[r²SCAN] Al3Ga3As5Sb in P3m1, (0001) plane strained biaxially by +1%: lowest optical phonon at the zone centre (negative if imaginary) = 39.44 cm⁻¹
[PET-OMat-S (machine-learned potential)] VSiC2 in P3m1: lowest optical phonon at the zone centre (negative if imaginary) = 92.26 cm⁻¹
[CHGNet 0.3.0 (machine-learned potential)] cubic HfPbO3: lowest optical phonon at the zone centre (negative if imaginary) = -137.6 cm⁻¹
[GGA-PBEsol] rhombohedral Al4C3 in R-3m: lowest optical phonon at the zone centre (negative if imaginary) = 166.6 cm⁻¹
[GGA-PBEsol] KNaI2 in R-3m, +3% biaxial strain in the (0001) plane: lowest optical phonon at the zone centre (negative if imaginary) = 50.42 cm⁻¹
[LDA] InScO3 in R3c: lowest optical phonon at the zone centre (negative if imaginary) = 144.5 cm⁻¹
[GGA-PBEsol] PbLi in P-6m2: lowest optical phonon at the zone centre (negative if imaginary) = 176.5 cm⁻¹
[GGA-PBEsol] AlGaIn2Sb4 in Pmm2: lowest optical phonon at the zone centre (negative if imaginary) = 40.48 cm⁻¹